Simulation summary

| Formula | Symmetry | Case | Functional | Cleavage energy [J/m2] |
|---|---|---|---|---|
| hafnium niobium sulfide Hf4NbS10 | C2/m, no. 12 | two-dimensional crystal, 2 layers thick | rVV10 | 0.42 |